Computed values

Formula	Symmetry	System	Method	Remark	Result
NiCo8	I4/mmm, No. 139	point defect C_i^{0}, 27 atoms per supercell	HSE06	doubtful: the cells may be in different spin or electronic states, so their differences needn't come from the stated change	N(E) within ~0.4 eV of EF 0.293 states/eV per atom; electron spin polarization in an energy window around EF -35.84 %; total spin magnetic moment of the cell 46.88 Bohr magnetons; largest atomic spin magnetic moment 2.128 Bohr magnetons
Nb4TaSr2O9	P4/mmm, No. 123	point defect N_O (next to 2 Ta), 1/18 substitution	r2SCAN+D3(BJ)	-	N(E) within ~0.4 eV of EF 0.164 states/eV per atom
YPd5Al2	Fmmm	-	HSE06	doubtful	N(E) within ~0.4 eV of EF 0.206 states/eV per atom
Nb2TiC	Pmn21, No. 31	-	r2SCAN	-	N(E) within ~0.4 eV of EF 0.585 states/eV per atom; ΔH_mix relative to Nb3C (Pmmn) and Ti3C (Pmmn) -2.137 meV atom⁻¹